When TaIrCo4 (space group F-43m) (-1.5% biaxial strain in the (001) plane) is calculated with LDA (remark: doubtful), the V/N is 11.3 Å³/atom. When SnGe$_2$Br$_6$ (space group C2/m, monoclinic) is calculated with r²SCAN+rVV10, the V/N is 30.9 Å³/atom.